Simulation summary

Compound & Symmetry & Theory & Volumetric mass density [g/cc] & Energy above the lowest-energy combination of other phases [meV per atom] & Cohesive energy per atom [eV/atom] \\
\hline
MgTe2O5 & Pbcn, No. 60 & r2SCAN meta-GGA & 5.11 & 10 & 4.16 \\
Ca2AsI & R-3m & r2SCAN+rVV10 & 3.85 & -42 & 3.89 \\